DFT results

According to WC, Ca6HfS8 (space group Fm-3m) (-1.5% uniaxial strain along [111]) has a me* of 0.52 m0.
At the PBEsol+SOC level, SrCdYTaO6 (space group F-43m) shows a me* of 0.80 m0.
At the rMGGAC level, KNaMnH6 (potassium sodium manganese hydride) (space group P4/nmm) shows a me* of 1.65 m0.
According to GFN1-xTB (tight binding), PbGeSi4N8 (space group I-4) (under +4.5% shear between [100] and [001]) has a me* of 0.78 m0.